Calculated properties

Task: estimate the DFT (r2SCAN) result for MgGeAs2 [I-42d].
Answer: occupation n_4s per Ge atom 1.3, band center ε_4s − E_VBM of occupied Ge states -9.29 eV, occupation n_4p per Ge atom 2.4, occupation n_4s per As atom 1.7, band center ε_4s − E_VBM of occupied As states -10.50 eV and occupation n_4p per As atom 4.0

Q: What does DFT (r2SCAN) give for TlFeC3O4N [P213]?
A: The avg. Bader vol. (Tl) is 32.1 Å3, the avg. Bader vol. (Fe) is 11.1 Å3, the avg. Bader vol. (C) is 11.5 Å3, the avg. Bader vol. (O) is 19.2 Å3 and the avg. Bader vol. (N) is 12.4 Å3.